r²SCAN predicts that Sb2Se3 in C2/m has a r2SCAN gap without the coupling of 0.62 eV. In the lab, Sb2Se3 (phase not stated) shows a band gap of 1.2 eV (direct, approximate value). r2SCAN+rVV10 gives NiPS in Pbcn a mean electron effective mass of 1.40 m_e. r²SCAN gives Sc3IrGe2 (scandium iridium germanide) in Pnma, no. 62 a mean Bader charge (Sc) of 1.54 e, a mean Bader charge (Ir) of -1.84 e and a mean Bader charge (Ge) of -1.39 e. r²SCAN gives K2Ba(CO3)2 in R-3m, no. 166 an electron density of states mass of 0.76 m_e, an effective density of conduction states at 300 K of 1.7e+19 per cm³, a distance to the next conduction band of 1.81 eV, a hole mass of 3.1 m_e, a hole density of states mass of 4.2 m_e and an effective density of valence states at 300 K of 2.2e+20 per cm³. r²SCAN predicts that NbAuB (niobium gold boride) in Cmcm, no. 63 has a resistivity times mean free path along worst axis of 24.0 ×10⁻¹⁶ Ω m². r²SCAN predicts that γ-CuTi-type ZrAg has a mean interband ε2 from 800 to 2500 nm of 18. r²SCAN predicts that Zr2Al5Si in Pbam has a plasma frequency of 5.25 eV, a rms Fermi velocity of 5.85 ×10⁵ m/s, a resistivity times mean free path of 11.5 ×10⁻¹⁶ Ω m², a lowest plasma frequency of 5.04 eV, a highest plasma frequency of 5.40 eV and a resistivity times mean free path along best axis of 11.3 ×10⁻¹⁶ Ω m². HSE predicts that Sr2CaPtO6 in P21/c has a sizes of the largest moments within atomic spheres (Pt) of 0.70 μB and a sizes of the largest moments within atomic spheres (O) of 0.18 μB.